According to MACE-MPA-0 (machine-learned potential), Co2IrAl3 in P-3m1 has a G$_{VRH}$ of 106.7 GPa, a Hill Young's modulus E$_H$ of 272.7 GPa, a highest Gamma-point phonon wavenumber of the calculated cell of 348.0 cm⁻¹, a ΔH$_{mix}$ relative to CoAl (Pm$\bar{3}$m) and IrAl (Pm$\bar{3}$m) of 6.911 meV atom⁻¹, a ν$_{VRH}$ of 0.278 and a polycrystalline P-wave velocity of 6.315 km s⁻¹.